Cs₂MnTe₂ in Ibam by r2SCAN+rVV10 => magnetic moment 0.00 μB/atom
MnP₄O₁₂ in C2/c by r2SCAN+U => average Mn Bader charge 2.16 e, average P Bader charge 3.86 e, average O Bader charge -1.47 e
CaCu₇O₁₂ in Im3̄ by r2SCAN meta-GGA => Ca-3d N(EF) per eV per Ca atom 0.016, Cu-3d N(EF) per eV per Cu atom 0.34, O-2p N(EF) per eV per O atom 0.46
Y₄Rh₃Ag in P4/mmm by r2SCAN meta-GGA (remark: metallic, and in good metals electrons carry most of the heat) => Pugh's ratio B/G 3.00, longitudinal sound velocity 4.33 km/s, shear wave velocity 2.08 km/s, average sound speed v_avg 2.34 km/s, Debye temperature (ΘD) 253 K, κ_min 0.62 W/(m K)
K₂MoO₃(C₂O₄)·H₂O in P2₁/c by r2SCAN+U+rVV10 shifted to the HSE06 gap => n (λ = 589 nm, E at 23° to c) 1.71, nb(589 nm) 1.77, index of refraction at 27° to the a-axis for a wavelength of 589 nm 1.83
Ni₃Zn in I4/mmm by r2SCAN meta-GGA => interband part of Im ε(ω) at a photon energy of 3 eV 8.9, interband part of Im ε(ω) at a photon energy of 5 eV 7.4
C₈H₆Br₄ in P1̄ by r2SCAN+rVV10 => Pugh's ratio B/G 2.70, longitudinal sound velocity 2.48 km/s, shear wave velocity 1.24 km/s, average sound speed v_avg 1.39 km/s, Debye temperature (ΘD) 170 K, κ_min 0.47 W/(m K)
C₂₃H₄₀N₂O₅ in P1 by r2SCAN+rVV10 => mh* along a 9.2 mₑ
Y₄Ni₃Al₁₆ in P4/mmm by r2SCAN meta-GGA => plasma energy 3.14 eV, square root of the mean-square Fermi velocity 5.24 ×10⁵ m/s, ρ·λ 28.5 ×10⁻¹⁶ Ω m², lowest plasma frequency ωp 2.03 eV, ħω_p (max) 3.56 eV, ρ × λ (best axis) 22.7 ×10⁻¹⁶ Ω m²
BaTiSi2O7 in C2 by r2SCAN meta-GGA => Bader volume averaged over Ba sites 21.6 Å³, Bader volume averaged over Ti sites 7.3 Å³, Bader volume averaged over Si sites 2.9 Å³, Bader volume averaged over O sites 14.6 Å³
ZrPd6Zn in P4/mmm by r2SCAN meta-GGA => magnitude of CQ(Zn) 0.780 MHz, max. NQR freq. (Zn) 0.234 MHz
C₅H₄O₂N₂ in P2₁ by r2SCAN+rVV10 shifted to the HSE06 gap => direct optical absorption onset E_onset at 1 μm⁻¹ 4.41 eV, computed absorption onset relative to the band gap 0.10 eV, direct optical absorption onset E_onset at 10 μm⁻¹ 5.18 eV, direct-transition absorption coefficient α(589 nm) 0.00 per μm, limiting efficiency of a 0.5-micrometre-thick solar cell based on the direct absorption spectrum 0.0 %
Fe₃Pd₁₂Pt in P4/mmm by r2SCAN meta-GGA => Fe-3d N(EF) per eV per Fe atom 0.46, Pd-4d N(EF) per eV per Pd atom 0.67, Pt-5d N(EF) per eV per Pt atom 0.95
RaSiO3 in P212121 by r2SCAN meta-GGA => me* 0.39 mₑ
cubic antiperovskite Ca₃SnO by HSE06 hybrid DFT => computed energy gap 0.37 eV
K₃Ce₂YS₆ in C2/m by r2SCAN+rVV10 => average K Bader charge 0.81 e, average Ce Bader charge 1.88 e, average Y Bader charge 2.04 e, average S Bader charge -1.37 e